Calculated properties

NaLiTa$_2$O$_6$ (R3) was studied in MACE-MPA-0+D3(BJ) (machine-learned potential), where its elastic stiffness coefficient c$_{44}$ equals 78.32 GPa, its ω$_{max}$(Γ) of the simulation cell equals 931.9 cm⁻¹, its ν$_{VRH}$ equals 0.238, its polycrystalline longitudinal elastic wave velocity v$_l$ equals 5.689 km/s, its polycrystalline shear wave velocity equals 3.337 km/s and its Debye temperature derived from elastic moduli equals 489.3 K.
Cd$_2$PCl (P3m1) was studied in PET-MAD-S 1.6 (machine-learned potential), where its elastic stiffness coefficient c$_{44}$ equals 3.44 GPa and its ω$_{max}$(Γ) of the simulation cell equals 311.0 cm⁻¹.
Al$_4$SbAs$_3$ (P3m1) was studied in PET-MAD-S 1.6 (machine-learned potential), where its elastic stiffness coefficient c$_{44}$ equals 29.72 GPa, its ω$_{max}$(Γ) of the simulation cell equals 373.4 cm⁻¹, its ν$_{VRH}$ equals 0.265, its empirical Vickers hardness estimate equals 5.348 GPa, its polycrystalline longitudinal elastic wave velocity v$_l$ equals 5.365 km/s and its polycrystalline shear wave velocity equals 3.034 km/s.
Within SevenNet-l3i5 (machine-learned potential), Mg$_3$O$_2$S (P$\bar{3}$m1) is found to have an elastic stiffness coefficient c$_{44}$ of 57.82 GPa.